rhombohedral Ga₃Al₂PSb₄ (space group R3m), -3.6% axial strain along [112̄0] at fixed cross-section; LDA; density of states within about 0.2 eV of the Fermi level: 0.024 states/eV per atom
trigonal CaYCu₂Sn₂ (space group P3̄m1); AM05; density of states within about 0.2 eV of the Fermi level: 0.430 states/eV per atom
rhombohedral Bi₂PS (space group R3̄m), cell parameters taken from Bi₂AsS; N12 (remark: doubtful); density of states within about 0.2 eV of the Fermi level: 0.400 states/eV per atom
monoclinic Sc₂InAuSe₄ (space group P2/m); r²SCAN; density of states within about 0.2 eV of the Fermi level: 0.074 states/eV per atom
TaCoNiGa (space group F-43m), on the lattice of TaCoNiAl; LDA; density of states within about 0.2 eV of the Fermi level: 0.956 states/eV per atom; mean Fermi velocity: 2.182 10⁵ m/s; largest spin moment on one atom: 0.000 μB
orthorhombic Ag₂Se₃ (space group Immm); rev-vdW-DF2; density of states within about 0.2 eV of the Fermi level: 0.388 states/eV per atom
tetragonal Y₅NiTe₄ (space group I4/m); r²SCAN; density of states within about 0.2 eV of the Fermi level: 0.767 states/eV per atom
AuPTe2 (space group Pm); r2SCAN+rVV10; density of states within about 0.2 eV of the Fermi level: 0.351 states/eV per atom; mean Fermi velocity: 5.304 10⁵ m/s
tetragonal LaCr₂Si₂ (space group I4/mmm), -1.6% [110] uniaxial strain; r²SCAN; density of states within about 0.2 eV of the Fermi level: 0.446 states/eV per atom; largest spin moment on one atom: 3.429 μB; energy relative to the unstrained cell: 2.419 meV/atom; uniaxial stress, positive in tension: -2.626 GPa
tetragonal TaV₇ (space group I4/mmm), shear strain of +1.5% between the [001] and [100] directions; HSE06; density of states within about 0.2 eV of the Fermi level: 1.257 states/eV per atom
tetragonal MnCoN₂ (space group I4̄2d); optB86b-vdW; density of states within about 0.2 eV of the Fermi level: 0.713 states/eV per atom
RuCuAl4 (space group P4/mmm), +2.25% biaxial strain in the (001) plane, other dimensions held; MS2; density of states within about 0.2 eV of the Fermi level: 0.455 states/eV per atom
tetragonal BaRuPF (space group P4/nmm), +1% [100] uniaxial strain; PBEsol; density of states within about 0.2 eV of the Fermi level: 0.303 states/eV per atom; energy relative to the unstrained cell: 0.745 meV/atom; uniaxial stress, positive in tension: 1.180 GPa
Y2Zn2Cu (space group C2/m); r2SCAN-L; density of states within about 0.2 eV of the Fermi level: 0.730 states/eV per atom
RuCo3 (space group P4/mmm), on the lattice of FeCo3; r²SCAN; density of states within about 0.2 eV of the Fermi level: 0.917 states/eV per atom; spin polarisation near the Fermi level: -42.86 %; largest spin moment on one atom: 2.128 μB
TaPd (space group P4/nmm), -1.5% biaxial strain in the (001) plane; LDA+SOC; density of states within about 0.2 eV of the Fermi level: 0.594 states/eV per atom; mean Fermi velocity: 4.202 10⁵ m/s
orthorhombic CrAu₅ (space group Cmmm), -2.4% [010] uniaxial strain; TM; density of states within about 0.2 eV of the Fermi level: 0.404 states/eV per atom; spin polarisation near the Fermi level: 1.37 %; largest spin moment on one atom: 3.691 μB
orthorhombic AgCuCoSn (space group Pmmm), shear strain of +1.5% between the [010] and [100] directions; SG4; density of states within about 0.2 eV of the Fermi level: 0.643 states/eV per atom; mean Fermi velocity: 3.659 10⁵ m/s; energy relative to the unstrained cell: 0.968 meV/atom; shear stress: 1.431 GPa
rhombohedral La₃Au₂ (space group R3̄c); PBEsol; density of states within about 0.2 eV of the Fermi level: 1.143 states/eV per atom; energy relative to the I4/mmm structure: 65.64 meV/atom
tetragonal SrCaCo₄C₄ (space group I422); PBEsol; density of states within about 0.2 eV of the Fermi level: 0.549 states/eV per atom
tetragonal Cr₈Pt (space group I4/mmm), cell parameters taken from V₈Pt; r²SCAN; density of states within about 0.2 eV of the Fermi level: 1.057 states/eV per atom; shear modulus (Hill average): 66.89 GPa; Young's modulus (Hill average): 174.4 GPa; elastic constant C11: 251.9 GPa; elastic constant C12: 90.63 GPa; elastic constant C13: 96.12 GPa
B2 ErZn (space group Pm3̄m); PBEsol; density of states within about 0.2 eV of the Fermi level: 2.833 states/eV per atom; mean Fermi velocity: 1.032 10⁵ m/s; spin polarisation near the Fermi level: -78.02 %; largest spin moment on one atom: 2.435 μB
monoclinic Ba₂LuWO₆ (space group C2/m), cell parameters taken from Ca₂LuWO₆; HSE06; density of states within about 0.2 eV of the Fermi level: 0.171 states/eV per atom
tetragonal ordered Sr₂.₅Ca₀.₅Cd₂ (space group P4/mmm); r2SCAN-L; density of states within about 0.2 eV of the Fermi level: 0.855 states/eV per atom